SevenNet-0 (machine-learned potential) gives Pd3IrCo6 [Pm] a formation energy of 0.1 eV per atom. PBE+D3(BJ) predicts that O substituting for N (site 2 of 2) in beta-Si3N4 [P63/m] (1 in 24) (remark: doubtful: it includes the strain energy of another functional's geometry) has a substitution energy of 1.3 eV. LDA gives CoRu (001) [Cmcm, no. 63] (11.7 Å thin film) (remark: doubtful: it includes the strain energy of another functional's geometry) a surface energy of 3.6 J/m². PBEsol gives Ta2Nb2C3 [R3m, no. 160] a lattice constant a of 3.111 Å and a lattice constant c of 30.48 Å.